First-principles data

1. CO* → C* + O* on Mo(321): r2SCAN+rVV10//rev-vdW-DF2 (remark: not checked against measurements) reaction energy (each species adsorbed separately) -1.50 eV